monoclinic NaInSnS4 [#10] by PBE => volume per atom 25 A^3/atom
hexagonal YTiGe3 [#194] by optB86b-vdW => volume per atom 19 A^3/atom
Nb2SbN2 [I4/mmm] by r2SCAN+rVV10 => volume per atom 14 A^3/atom
orthorhombic SrLaScO4 [#36] by PBE => volume per atom 15 A^3/atom
trigonal MgThTeO6 [#149] by r2SCAN => volume per atom 13 A^3/atom
rhombohedral Cs4ZnAs2 [#166] by r2SCAN+rVV10 => volume per atom 44 A^3/atom
Li2NiF4 [Imma] by PBE => volume per atom 11 A^3/atom
rhombohedral Rb2NiPdF6 [#166] by r2SCAN+U => volume per atom 15 A^3/atom
monoclinic Sr2PtCrO6 [#14] by r2SCAN => volume per atom 12 A^3/atom
Rb2Os3O13 [C2] by r2SCAN => volume per atom 20 A^3/atom
orthorhombic Cs2CoCrS4 [#70] by r2SCAN+rVV10 => volume per atom 28 A^3/atom
AgAlP2Se6 [P2/c] by r2SCAN+rVV10 => volume per atom 24 A^3/atom